When the reaction Ru(tmm)(CO)3 → Ru(tmm)(CO)2* + CO (Ru(tmm)(CO)3 = tricarbonyl(trimethylenemethane)ruthenium) on dried amorphous SiO2, with strained, exposed Si and 1.4 free OH per nm² (1.45 nm² cell) is calculated with r2SCAN+rVV10 (remark: one patch of a glass that a learned potential made; the slab has a lower form), the Ru–O separation at the saddle point for the bond that forms is 2.68 angstrom, the Ru–C separation at the saddle point for the bond that breaks is 2.83 angstrom and the lower bound on the imaginary frequency of the transition state is 84 cm^-1.

When the reaction Ru(tmm)(CO)3 → Ru(tmm)(CO)2* + CO (Ru(tmm)(CO)3 = tricarbonyl(trimethylenemethane)ruthenium) on amorphous TiO2 with 4.1 OH/nm² (1.46 nm² of surface per supercell) is calculated with r2SCAN+rVV10 (remark: one patch of a glass that a learned potential made), the Ru–O separation at the saddle point for the bond that forms is 2.79 angstrom, the Ru–C separation at the saddle point for the bond that breaks is 2.77 angstrom and the lower bound on the imaginary frequency of the transition state is 133 cm^-1.

When the reaction Ru(chd)(CO)3 → Ru(chd)(CO)2* + CO (Ru(chd)(CO)3 = tricarbonyl(1,3-cyclohexadiene)ruthenium) on amorphous HfO2 with 6.7 OH/nm² (1.19 nm² of surface per supercell) is calculated with r2SCAN+rVV10 (remark: one patch of a glass that a learned potential made), the Ru–O separation at the saddle point for the bond that forms is 2.72 angstrom, the Ru–C separation at the saddle point for the bond that breaks is 2.59 angstrom, the lower bound on the imaginary frequency of the transition state is 97 cm^-1 and the zero-point energy of the transition state less that of the separated reactants is -0.02 eV.

When the reaction RuO4 → RuO3* + O* (dissociative adsorption) on bare W(110) surface (slab model with a 1.13 nm² lateral cell) is calculated with r2SCAN+rVV10 (remark: a structure isn't fully relaxed; other bonds change too; the saddle covers only a later part of the step), the transition-state interatomic distance of the Ru–O bond broken in the reaction is 2.61 angstrom and the lower bound on the TS imaginary frequency is 148 cm^-1.